DFT results

Task: estimate the r²SCAN+rVV10 result for a 4-atom Nb cluster on monolayer MoTe2 (lowest flat-lying form).
Answer: shortest intracluster Nb–Nb distance 2.26 Å, shortest bond length to surface Te 2.71 Å, Q$_{Bader}$ of the cluster 1.09 e, net Hirshfeld spin moment of the cluster 0.9 Bohr magnetons and cluster/support interaction energy with the isolated cluster kept at its adsorbed geometry (positive for attraction) 3.68 eV

Q: What does r²SCAN+rVV10 give for Nb_4 cluster on the clean GaAs(110) surface (lowest-energy 3D or upright configuration)?
A: The shortest intracluster Nb–Nb distance is 2.46 Å, the shortest bond length to surface As is 2.59 Å, the Q$_{Bader}$ of the cluster is 2.50 e, the net Hirshfeld spin moment of the cluster is 1.6 Bohr magnetons and the cluster/support interaction energy with the isolated cluster kept at its adsorbed geometry (positive for attraction) is 9.97 eV.